V2Mn3C3 [#166], no spin by r2SCAN → crystallographic density Dx 6.75 g cm⁻³, cohesive energy 5.26 eV atom⁻¹, electronic density of states at the Fermi level N(EF) 0.858 per eV per atom
Ba2CaRuSb3 [#2] by r2SCAN → crystallographic density Dx 5.53 g cm⁻³, decomposition energy (negative if stable) 107 meV atom⁻¹, cohesive energy 3.79 eV atom⁻¹, electronic density of states at the Fermi level N(EF) 0.21 per eV per atom
TiWO4 [#10] by r2SCAN+U → crystallographic density Dx 7.41 g cm⁻³, decomposition energy (negative if stable) 13 meV atom⁻¹
Bi2FeO5 [P1] by r2SCAN → crystallographic density Dx 8.00 g cm⁻³, decomposition energy (negative if stable) 67 meV atom⁻¹, cohesive energy 4.21 eV atom⁻¹
AlPO4 [I-4] by SCAN → crystallographic density Dx 2.22 g cm⁻³; vs expt.: AlPO4 (phase not stated): density = 2566 kg/m³ (298 K)
Zr6AlGe [#81] by r2SCAN → crystallographic density Dx 6.23 g cm⁻³, decomposition energy (negative if stable) 56 meV atom⁻¹, cohesive energy 5.60 eV atom⁻¹, electronic density of states at the Fermi level N(EF) 0.97 per eV per atom
cubic perovskite CaTiO3 by r2SCAN → crystallographic density Dx 3.95 g cm⁻³, decomposition energy (negative if stable) 66 meV atom⁻¹, cohesive energy 6.44 eV atom⁻¹; vs expt.: CaTiO3 (orthorhombic phase II, Pnma): density = 4.1 g/cm³ (298 K)
YTi15O24 [#8] by r2SCAN+U → crystallographic density Dx 4.28 g cm⁻³, decomposition energy (negative if stable) 42 meV atom⁻¹
ScGeBO5 [#15] by r2SCAN → crystallographic density Dx 4.75 g cm⁻³, decomposition energy (negative if stable) 61 meV atom⁻¹, cohesive energy 6.20 eV atom⁻¹
C3O2 [#119], no spin by r2SCAN+rVV10 → crystallographic density Dx 3.24 g cm⁻³, cohesive energy 6.03 eV atom⁻¹
Co2Ga3 [#116] by r2SCAN → crystallographic density Dx 8.05 g cm⁻³, decomposition energy (negative if stable) 189 meV atom⁻¹, cohesive energy 3.60 eV atom⁻¹, electronic density of states at the Fermi level N(EF) 0.55 per eV per atom
TiTaB4 [#191] by r2SCAN → crystallographic density Dx 8.56 g cm⁻³, decomposition energy (negative if stable) 11 meV atom⁻¹, cohesive energy 7.16 eV atom⁻¹, electronic density of states at the Fermi level N(EF) 0.22 per eV per atom
ZrTiVO6 [#33] by r2SCAN+U → crystallographic density Dx 5.04 g cm⁻³, decomposition energy (negative if stable) 10 meV atom⁻¹
Sc2GaO4 [#14] by r2SCAN → crystallographic density Dx 4.34 g cm⁻³, decomposition energy (negative if stable) 81 meV atom⁻¹, cohesive energy 6.36 eV atom⁻¹
Ti4Te5 [P-1] by r2SCAN+rVV10 → crystallographic density Dx 6.22 g cm⁻³, decomposition energy (negative if stable) 13 meV atom⁻¹, cohesive energy 4.43 eV atom⁻¹, electronic density of states at the Fermi level N(EF) 0.47 per eV per atom
AuInTe2 [#122] by r2SCAN+rVV10 → crystallographic density Dx 7.18 g cm⁻³, cohesive energy 3.11 eV atom⁻¹, electronic density of states at the Fermi level N(EF) 0.004 per eV per atom